Simulation summary

We ran r2SCAN on LiTi2Ir3 (space group P4/mmm, tetragonal) and found that its formation energy is -0.83 eV/atom.
Experimentally, NbB2 (P6/mmm) has a formation enthalpy of -246.9 kJ/mol, or -0.853 eV/atom (hexagonal). When AlB2-type NbB2 (space group P6/mmm, hexagonal) is calculated with LDA, the formation energy is -0.78 eV/atom.
We ran r2SCAN+rVV10 on ZnIn2SnO6 (space group R3, rhombohedral) and found that its formation energy is -1.84 eV/atom.
When LiPN2 (space group I-42d) is calculated with r2SCAN, the formation energy is -0.96 eV/atom.
We ran r2SCAN on MgPt6Cu (space group Fm-3m, cubic) and found that its formation energy is -0.37 eV/atom.
In experiments on CaZrO3 (Pnma), the formation enthalpy is -1766.9 kJ/mol (perovskite, 298.15 K). When orthorhombic CaZrO3 (space group Pnma) is calculated with HSE06, the formation energy is -3.42 eV/atom.
We ran r2SCAN on Y3Pd12Bi (space group P4/mmm) and found that its formation energy is -0.72 eV/atom.
We ran r2SCAN on CoNi3Si4 (space group P21/m, monoclinic) and found that its formation energy is -0.47 eV/atom.
In experiments on ScAl2 (Fd-3m), the formation enthalpy is -141.6 kJ/mol (reaction calorimetry). When C15 ScAl2 is calculated with r2SCAN, the formation energy is -0.53 eV/atom.
We ran r2SCAN on Ti3VMo (space group P21/m, monoclinic) (NSP calculation) and found that its formation energy is -0.03 eV/atom.
When SrMg17Zn18Se18S18 (space group P3m1, trigonal) is calculated with r2SCANh, the formation energy is -1.29 eV/atom.
When Ti5Si2Sb (space group I4/mcm, tetragonal) is calculated with r2SCAN, the formation energy is -0.74 eV/atom.
When Cs7NaHg4Ge4Te16 (space group C2, monoclinic) is calculated with HSEsol, the formation energy is -0.61 eV/atom.
When Li2Ti2Sb2O (space group I4/mmm, tetragonal) is calculated with r2SCAN, the formation energy is -1.30 eV/atom.
When TiTa2Fe8Al (space group P3m1, trigonal) is calculated with r2SCAN, the formation energy is -0.14 eV/atom.
We ran r2SCAN+rVV10 on Cr2Rh2N (space group R-3m, rhombohedral) and found that its formation energy is -0.33 eV/atom.
We ran HSE06 on GdNiO2 (space group C2/m, monoclinic) and found that its formation energy is -2.47 eV/atom.
When BaSn3 (P63/mmc) is measured, the formation enthalpy is -194.6 kJ/mol. We ran r2SCAN+rVV10 on BaSn3 (space group P63/mmc) and found that its formation energy is -0.54 eV/atom.
When Ti4MoC4 (space group I4/m, tetragonal) is calculated with r2SCAN, the formation energy is -0.81 eV/atom.
When ErCu6Al6 (space group Immm, orthorhombic) is calculated with r2SCAN, the formation energy is -0.39 eV/atom.
We ran r2SCAN on Y3Ni6Cu2 (space group Im-3m, cubic) and found that its formation energy is -0.32 eV/atom.
We ran r2SCAN on EuNb8O14 (space group Pbam, orthorhombic) and found that its formation energy is -2.76 eV/atom.
We ran r2SCAN+rVV10 on Y3GaTe2 (space group Immm, orthorhombic) and found that its formation energy is -1.33 eV/atom.
We ran r2SCAN on Fe3Ge (space group Fm-3m, cubic) and found that its formation energy is -0.01 eV/atom.